First-principles data

Crystal	Symmetry	Functional	Mean Sn–neighbor distance (12 nearest neighbors) [Å]
Pd3Au3Cu3InSn2	P-1	PBEsol	2.821
Pd2Au8InSn	P-1	r2SCAN	2.937